Computed values

| Crystal | System | Method | Remark | Ionization energy [eV] |
|---|---|---|---|---|
| Pt2SSe3 | 2D slab | PBE | doubtful | 5.62 |
| FePTe3 | 2D slab | LDA | - | 4.93 |
| germanium monophosphide | 2D slab, +2.25% equibiaxial in-plane strain | LDA | - | 5.81 |
| InGaTe2 | 2D slab | PW91 | - | 5.40 |
| gallium monoselenide | 2D slab | optB88-vdW | - | 6.04 |
| WSe2 | sheet, +4% biaxial strain in its plane | optB86b-vdW | - | 5.40 |
| InGaSe2 | sheet, +2.4% biaxial strain in its plane | HSE06@PBE | doubtful | 6.33 |
| germanium(II) selenide | 2D slab | PBEsol | - | 4.30 |
| Ge3S5Se | sheet | PBE | doubtful | 5.92 |
| SbAsN2 | 2D slab, +1.5% equibiaxial in-plane strain | revPBE | - | 4.68 |
| Y2OSe2 | 2D slab, lattice fixed to that of Bi2OSe2 | optB88-vdW | - | 5.01 |
| NiPtO4 | 2D slab | PBE | - | 7.31 |